* α-cristobalite SiO2(101) surface with 2.4 OSi(CH3)3 and 2.4 OH groups per nm², reacted SO2 (turned into CH3O2S (with CH3 from the slab, on Si)), 0.61 nm⁻² coverage: r2SCAN on r2SCAN+rVV10 geometries (remark: one of several forms of this termination; other products may be lower) ΔE_vac relative to the adsorbate-free surface 0.46 eV
* pristine (010) facet of β-phase Ga2O3, reacted SiH3(NiPr2) (split into C6H16NSi (on Ga and O) and H (on Ga)), 0.73 nm⁻² coverage: r2SCAN on r2SCAN+rVV10 geometries (remark: the surface is metastable, as it has a lower form; other products may be lower) ΔE_vac relative to the adsorbate-free surface -1.01 eV
* hydroxylated (-111) surface of monoclinic HfO2 with 2.3 terminal and 2.3 bridging OH groups per nm², intact adsorbed GeCl4, 0.76 nm⁻² coverage: r2SCAN on r2SCAN+rVV10 geometries (remark: at best metastable, as a reacted form is lower) ΔE_vac relative to the adsorbate-free surface 0.88 eV
* OH-terminated m-ZrO2(-111) (4.5 bridging OH nm⁻²), intact adsorbed NF3, 0.75 nm⁻² coverage: r2SCAN on r2SCAN+rVV10 geometries (remark: at best metastable, as a reacted form is lower) ΔE_vac relative to the adsorbate-free surface -0.06 eV
* pristine (10-10) facet of β-phase Si3N4, intact adsorbed HNMe2, 0.76 nm⁻² coverage: r2SCAN on r2SCAN+rVV10 geometries (remark: a bond of the surface opens) ΔE_vac relative to the adsorbate-free surface -1.47 eV
* bare anatase TiO2(101), intact adsorbed MgCp2, coverage 0.86 per nm²: r2SCAN on r2SCAN+rVV10 geometries (remark: partly dissociated, with a bond stretched by over 18%) ΔE_vac relative to the adsorbate-free surface -0.07 eV
* Si(100)-(2×1) with one NH2 and one H coadsorbed on each dimer in a non-alternating arrangement along the row, intact adsorbed AlMe3, 0.85 nm⁻² coverage: r2SCAN on r2SCAN+rVV10 geometries ΔE_vac relative to the adsorbate-free surface 0.76 eV
* clean wurtzite ZnO(10-10), adsorbed product of the step WF5* → WF4* + F* (earlier: WF6 dissociates at its bond to F), 0.75 nm⁻² coverage: r2SCAN on r2SCAN+rVV10 geometries (remark: the product may have lower forms) ΔE_vac relative to the adsorbate-free surface 0.79 eV